a-InGaZnO4 obtained at a quenching rate of 270 K ps⁻¹, O atom (bonded to 2 In and 1 Ga; 3.53 Å from the defect) at interstitial H (charge +1; as a hydroxyl; nearest metals Ga at 2.3 Å, In at 2.5 Å, Ga at 2.5 Å, Zn at 2.6 Å and Ga at 2.7 Å) by HSE06 on r²SCAN geometries (remark: such values missed their lab check; a learned potential made the glass) → oxygen-17 quadrupolar coupling C_Q 5.94 MHz